4H-SiC(0001) surface with each topmost Si atom terminated by one OH group, band of the bend of OH bonded to Si (3 modes per cell) at the reacting site before the step O-H* + SiMe3(NMe2) → O-SiMe3* + HNMe2, computational cell 1.0 nm² in area
functional: r²SCAN+rVV10
remark: not checked against measurements; an idealized termination
infrared intensity per cell for polarization perpendicular to the surface: 110 km/mol

F atom in an interstitial site of the asymmetric 70° (10 -6 -4 1)/(8 -6 -2 -9) GB in hcp Ru, rank 11 among 79 sites, lowest MLIP energy first, solute density 0.99 nm⁻²
functional: RPBE
remark: not checked against measurements
E_seg relative to the most stable site in bulk Ru (negative if bound): -1.97 eV

gaseous LaCl2(OMe), name: dichloro(methoxo)lanthanum
functional: binary-encounter-Bethe (BEB) theory on Hartree-Fock orbitals with an ωB97M-V threshold
remark: not checked against measurements; Hartree-Fock's electronic state may differ from DFT's
100 eV total electron ionisation (EI) cross-section: 15.1 Å²
200 eV total electron ionisation (EI) cross-section: 12.0 Å²
500 eV total electron ionisation (EI) cross-section: 6.98 Å²
1000 eV total electron ionisation (EI) cross-section: 4.21 Å²

alpha-quartz SiO2 (space group P3221), interstitial Cu, charge +2, spin 1/2, about C1 symmetry, nucleus: O with 2 Si at 1.63 to 1.67 Å, 2.4 Å from the atom with the most spin
functional: r²SCAN on HSE06 geometries
site spin magnetisation (Voronoi-cell integration): 0.020 electrons

amorphous indium gallium zinc oxide with an atomic ratio of In:Ga:Zn = 2:1:1, Zn atom (bonded to 4 O; 2.37 Å from the defect) at an O vacancy holding two H (charge +2; as one H on metal and a hydroxyl; the missing O was bonded to 3 In and 1 Zn; nearest metals Zn at 1.8 Å, In at 2.1 Å, In at 2.4 Å, In at 2.4 Å and Ga at 3.8 Å)
functional: HSE06 on r²SCAN geometries
remark: such values missed their lab check; a learned potential made the glass
⁶⁷Zn quadrupolar coupling constant C_Q: -19.2 MHz

InGaZnO4 quenched into the amorphous state at 3 K ps⁻¹, O atom (of a hydroxyl; neighbours Ga at 1.84 Å (which has 4 O), Zn at 2.00 Å (5 O); H at 1.001 Å; 1.0 Å from the defect) at interstitial H (charge -1; as a hydroxyl; nearest metals Ga at 2.2 Å, In at 2.5 Å, Zn at 2.6 Å, Ga at 2.7 Å and Ga at 2.8 Å)
functional: r²SCAN ΔSCF
remark: a learned potential made the glass; it may ionize in a larger cell; metals trap two of the electrons, and in HSE06 such forms are almost never as stable as charge +1; includes a lasting rearrangement of the glass; without the cell's charged background, about 0.2 eV higher per unit of positive charge
ΔBE(O 1s) relative to the O mean in the defect-free film: 1.14 eV

clean Cu(111), tetrakis(tert-butoxo)hafnium adsorbed on a full inhibitor layer of aniline (bound by aniline → C6H6N* + ½ H2; 5.4 per nm²), surface cell area 1.48 nm², p = 10 Pa
functional: transition-state theory on optB88-vdW//r²SCAN+rVV10
remark: not checked against measurements; with estimated vibrations
log10 of the fractional coverage of physisorbed or chemisorbed intact molecules in equilibrium with the gas at 250 °C, not counting reactions: -8.1

hydroxylated m-HfO2(-111) slab with 2.3 singly coordinated and 2.3 bridge-bonded OH groups per nm² of surface, N atom (bonded to 3 C; one of 2 alike) of intact adsorbed 1,3-dimethylimidazol-2-ylidene, surface coverage 0.76 nm⁻²
functional: r²SCAN ΔSCF on r²SCAN+rVV10 geometries
remark: not checked against measurements
core-level N 1s binding-energy shift (relative to N bonded to 3 C in gaseous IMe): 0.49 eV
initial-state part of the N 1s shift (relative to N bonded to 3 C in gaseous IMe): 1.70 eV
final-state (screening) part of the N 1s shift (relative to N bonded to 3 C in gaseous IMe): -1.21 eV